Q: What does r²SCAN+rVV10 give for glassy SiO2-Y2O3 (molar ratio 82.4:17.6) (remark: a learned potential made the glass)?
A: The volumetric mass density is 3.26 g cm⁻³.

Task: estimate the r²SCAN+rVV10 result for glassy Al2O3-GeO2 (molar ratio 41.8:58.2) (remark: a learned potential made the glass).
Answer: mass per unit volume 3.774 g cm⁻³, Young's modulus of elasticity 117.135 GPa, average cation coordination 4.556, bond length averaged over all bonds 1.802 angstrom and formation energy E_f -2.526 eV atom⁻¹

Task: estimate the r²SCAN+rVV10 result for amorphous Si67La19Al14 oxide (remark: a learned potential made the glass).
Answer: volumetric mass density 3.21 g cm⁻³

Task: estimate the r²SCAN+rVV10 result for amorphous Hf50Ti50 oxide (remark: a learned potential made the glass).
Answer: mass per unit volume 6.820 g cm⁻³, Young's modulus of elasticity 126.755 GPa, average cation coordination 6.093, bond length averaged over all bonds 2.031 angstrom and formation energy E_f -3.513 eV atom⁻¹

Q: What does r2SCAN give for melt-quenched amorphous Fe66Co23P11 (remark: a learned potential made the glass; some cells are partly ordered)?
A: The volumetric mass density is 7.60 g cm⁻³.

Task: estimate the r²SCAN+rVV10 result for glassy ZnO-ZrO2 (molar ratio 80:20) (remark: a learned potential made the glass).
Answer: mass per unit volume 5.494 g cm⁻³, Young's modulus of elasticity 95.065 GPa, average cation coordination 4.541, bond length averaged over all bonds 2.019 angstrom and formation energy E_f -2.090 eV atom⁻¹

Q: What does r²SCAN+rVV10 give for glassy ZnO-doped In2O3 (21.4 mol% ZnO) (remark: a learned potential made the glass)?
A: The volumetric mass density is 6.82 g cm⁻³.

Q: What does a learned potential give for glassy Te49As38Ge13?
A: The density (d) is 5.172 g cm⁻³, the number density n is 31.012 atoms/nm³ and the average CN is 2.712.

Q: What does r²SCAN+rVV10 give for glassy SnO2-ZnO-In2O3 (43.6 mol% ZnO and 11.7 mol% In2O3, balance SnO2) (remark: a learned potential made the glass)?
A: The mass per unit volume is 6.429 g cm⁻³, the Young's modulus of elasticity is 116.584 GPa, the average cation coordination is 5.298, the bond length averaged over all bonds is 2.074 angstrom and the formation energy E_f is -1.710 eV atom⁻¹.

Task: estimate the r²SCAN+rVV10 result for glassy Al2O3-Nb2O5-HfO2 (molar ratio 34.6:22.8:42.5) (remark: a learned potential made the glass).
Answer: mass per unit volume 5.536 g cm⁻³, Young's modulus of elasticity 123.267 GPa, average cation coordination 5.468, bond length averaged over all bonds 1.958 angstrom and formation energy E_f -3.222 eV atom⁻¹

Task: estimate the r²SCAN+rVV10 result for glassy La2O3-Nb2O5-HfO2-Bi2O3 (molar ratio 42.7:16.2:29.1:12) (remark: a learned potential made the glass).
Answer: volumetric mass density 6.82 g cm⁻³

Task: estimate the r²SCAN+rVV10 result for glassy La2O3-ZrO2 (molar ratio 65.3:34.7) (remark: a learned potential made the glass).
Answer: mass per unit volume 6.004 g cm⁻³, Young's modulus of elasticity 82.745 GPa, average cation coordination 6.377, bond length averaged over all bonds 2.392 angstrom and formation energy E_f -3.683 eV atom⁻¹

Q: What does r²SCAN+rVV10 give for amorphous Hf70Al22Zr8 oxide (remark: a learned potential made the glass)?
A: The volumetric mass density is 8.01 g cm⁻³.

Task: estimate the r2SCAN result for melt-quenched amorphous Zr72Al28 (remark: a learned potential made the glass).
Answer: mass per unit volume 5.715 g cm⁻³, mean coordination number (MCN) 12.09, bond length averaged over all bonds 3.106 angstrom and formation energy E_f -0.172 eV atom⁻¹

Q: What does r²SCAN+rVV10 give for glassy Se57.5Ge32.5As10 (remark: a learned potential made the glass)?
A: The volumetric mass density is 4.41 g cm⁻³.

Task: estimate the r²SCAN+rVV10 result for amorphous As22Ge6Te72 (remark: a learned potential made the glass).
Answer: mass per unit volume 5.446 g cm⁻³, Young's modulus of elasticity 17.874 GPa, mean coordination number (MCN) 2.453, bond length averaged over all bonds 2.700 angstrom and formation energy E_f 0.112 eV atom⁻¹

Q: What does r²SCAN+rVV10 give for Si-Al-Mg-Ca-O-N glass (cation ratio Si:Al:Mg:Ca = 61:15:13:11, N/(N+O) = 0.45) (remark: a learned potential made the glass)?
A: The volumetric mass density is 2.87 g cm⁻³.

Task: estimate the r²SCAN+rVV10 result for glassy Ge45Se28Sb17Te10 (remark: a learned potential made the glass).
Answer: volumetric mass density 5.25 g cm⁻³

Q: What does r²SCAN+rVV10 give for glassy Ta2O5-La2O3 (molar ratio 67:33) (remark: a learned potential made the glass)?
A: The mass per unit volume is 7.243 g cm⁻³, the Young's modulus of elasticity is 79.861 GPa, the average cation coordination is 6.229, the bond length averaged over all bonds is 2.178 angstrom and the formation energy E_f is -3.295 eV atom⁻¹.

Task: estimate the r2SCAN result for amorphous W52Nb48 (remark: a learned potential made the glass).
Answer: mass per unit volume 13.314 g cm⁻³, mean coordination number (MCN) 12.857, bond length averaged over all bonds 2.948 angstrom and formation energy E_f 0.294 eV atom⁻¹

Q: What does r²SCAN+rVV10 give for glassy Si0.93Al0.07O0.57N0.93 (remark: a learned potential made the glass)?
A: The mass per unit volume is 2.904 g cm⁻³, the Young's modulus of elasticity is 193.912 GPa, the average cation coordination is 4.033, the bond length averaged over all bonds is 1.719 angstrom and the formation energy E_f is -1.704 eV atom⁻¹.

Q: What does r2SCAN give for glassy W50B37Si8Ta5 (remark: a learned potential made the glass)?
A: The volumetric mass density is 14.5 g cm⁻³.

Q: What does r2SCAN give for amorphous Cu64La23Mg13 (remark: a learned potential made the glass)?
A: The volumetric mass density is 6.70 g cm⁻³.

Q: What does r²SCAN+rVV10 give for amorphous Hf56La30Si14 oxide (remark: a learned potential made the glass)?
A: The mass per unit volume is 7.423 g cm⁻³, the Young's modulus of elasticity is 115.514 GPa, the average cation coordination is 6.208, the bond length averaged over all bonds is 2.197 angstrom and the formation energy E_f is -3.659 eV atom⁻¹.